Simulation summary

tetragonal La2CoIn5Ga5 (space group I-4m2, #119), +1% biaxial strain in the (100) plane by GGA-PBE → calculated bandgap energy 0.0 eV